Calculated properties

Crystal & Symmetry & System & expt. & Method & Remark & net magnetization [μB per atom] \\
\hline
GeIrMnRu & F-43m, No. 216 & - & - & HSE06 & - & 1.0 \\
Cu4MnS5 & I-4, No. 82 & - & - & PBEsol & - & 0.1 \\
Cr2F14Na4NiPd & C2/m, No. 12 & - & - & PBEsol & doubtful: a missing or small moment may come from starting with too little spin, or none & 0.3 \\
TaV2WTe8 & Imm2 & - & - & rVV10 & - & 0.2 \\
CuMgPd2 & - & (110) film, ≈11 Å thick, Cu → Mn substitution at the outermost Cu sites & - & PBEsol & - & 0.4 \\
Pt7Ni2 & - & (11-20) film, about 7 Å thick ({211} on the underlying cubic axes), with Pd for the outermost Pt & - & LDA & - & 0.3 \\
Mg2NiO3 & P-3m1, No. 164 & (11-20) slab, 8.9 Å thick film & - & r2SCAN+rVV10 & - & 0.3 \\
Co4IrNi3 & P3m1, No. 156 & (11-20) slab, 3.8 Å thick film & - & HSE06 & doubtful: the cells may be in different spin or electronic states, so their differences needn't come from the stated change & 1.4 \\
Cr2Pd5Pt & I4/mmm, No. 139 & - & - & PBEsol & not the ground state & 0.6 \\
FeLiO6Sn2 & R3, No. 146 & - & - & r2SCAN & - & 0.5 \\
CaCl6Mn & C2, No. 5 & - & - & rVV10 & - & 0.4 \\
Ni3Pt & P63/mmc & - & Ni0.75Pt0.25 (alloy): saturation moment per atom = 0.44 μB & r2SCAN & - & 0.7 \\
CrF6Rb & R-3, No. 148 & (11-20) slab, 11.3 Å thick film & - & PBEsol & - & 0.1 \\
CrPd2O6 & C2/m & sheet, 2 layers & - & N12 & - & 0.2 \\
Ca4FeO5 & I4/m, No. 87 & (100) slab, 3.7 Å thick film & - & HSE06 & - & 0.4 \\
CoNi3 & Imm2, No. 44 & (100) slab, 3.7 Å thick film & - & LDA & - & 1.0 \\
MnPd8 & I4/mmm, No. 139 & - & - & WC & - & 0.5 \\
Li3Ni2O6Sb & C2/m, No. 12 & (010) slab, 8.9 Å thick film & - & r2SCAN+rVV10 & - & 0.3 \\
cobalt aluminide & P3m1, No. 156 & (11-20) slab, 4.0 Å thick film & - & PBEsol & - & 0.6 \\
Co2Cu5 & C2/m, No. 12 & (100) slab, 8.2 Å thick film & - & HSE06 & doubtful: the cells may be in different spin or electronic states, so their differences needn't come from the stated change & 0.6 \\
Co2Cu6Ni3Pt5 & P1, No. 1 & - & - & LDA & - & 0.3 \\
WV2O6 & P42/mnm & (001) surface, 17.2 Å film & - & r2SCAN & doubtful: the cells may differ in a second way, such as a distortion that only some of them made, so their differences needn't come from the stated change & 0.3 \\
Co2Fe2Mn2SiSn & P-4m2, No. 115 & - & - & HSE06 & - & 2.2 \\
Fe2Na2OSe2 & I4/mmm, No. 139 & (100) slab, 6.0 Å thick film & - & r2SCAN & - & 1.1 \\
GdRu2B2 & Fddd & (010) surface, 4.4 Å film & - & HSEsol & - & 1.4 \\
Br7Mn2Rb3 & I4/mmm, No. 139 & (001) slab, 13.6 Å thick film & - & LDA & not the ground state & 0.8 \\
Fe2NbV & P4/mmm, No. 123 & (110) slab, 3.9 Å thick film & - & LDA & doubtful & 0.2 \\
gadolinium nickelate & Pnma, No. 62 & (100) slab, 5.5 Å thick film & - & HISS & - & 1.6 \\
Ni5Pd & P-62m, No. 189 & (10-10) slab, 15.1 Å thick film & - & PBEsol & - & 0.6 \\
Ge2Ti2V & P4/mbm, No. 127 & (100) slab, 13.1 Å thick film & - & PBEsol & - & 0.2 \\
Al3Ti4 & - & (0001) film, ≈11 Å thick, Al → Ga substitution at the outermost Al sites & - & r2SCAN & doubtful & 0.3 \\
Ni5Pt4 & C2/m, No. 12 & (110) slab, 13.3 Å thick film & - & r2SCAN & - & 0.7 \\